First-principles data

Compound  Symmetry  System  Functional  Remark  Result
Ga4SiO8  #12  (001) slab, thickness t = 22.6 Å  MACE-MPA-0 (machine-learned potential)  -  surface formation energy 1.20 J/m2
B11 AgTi  -  -  LDA  doubtful  density of states N(E) averaged over approximately EF ± 0.2 eV 0.629 states/eV per atom; average electron speed at the Fermi level 2.320 10⁵ m/s
Zn5Mn2  #15  (110) slab, thickness t = 8.6 Å  HSE06  not the ground state; doubtful: it includes the strain energy of another functional's geometry  surface formation energy 1.13 J/m2
D022 TaAl3  I4/mmm  Li substituting for Ta, 1 in 9  r2SCAN  -  density of states N(E) averaged over approximately EF ± 0.4 eV 0.191 states/eV per atom
SnInAu5Co  #6  -  PBEsol  -  average volume per atom 17.3 A^3/atom
Ni6AuIn3Sn2  Pmm2  Si substituting for Sn (site 1 of 2), 1 in 4  HSE06  -  ΔE_sub 0.16 eV
ZnCd2Mg2S5  #44  (100) slab, thickness t = 4.0 Å  r2SCAN  -  valence band maximum below the vacuum level 6.35 eV
Ca2Sc2AlZn7  Cmm2  close pair  MS-PBEl  doubtful: it includes the strain energy of another functional's geometry  defect pairing energy (negative when pairing is favourable) 0.014 eV
ordered Ba0.75Sr0.25O2  #71  -  SevenNet-l3i5+D3(BJ) (machine-learned potential)  -  Γ-point frequency of the computational cell's topmost phonon branch 856.5 cm⁻¹
Cu2As2O7  C2/c  Cl substituting for O (site 1 of 4), 1 in 28  r²SCAN+D3(BJ)-ATM  not the ground state  net magnetic moment of the simulation cell (spin only) 7 μB; highest spin magnetic moment among all atomic sites 0.662 μB
ZnNa2O2  #14  neutral Na vacancy defect (site 1 of 2), 40-atom supercell, elemental reference states  PBEsol  -  formation enthalpy 2.83 eV
AgIrMoW  #51  (001) slab, thickness t = 9.8 Å  HSE06  doubtful: it includes the strain energy of another functional's geometry  surface formation energy 3.10 J/m2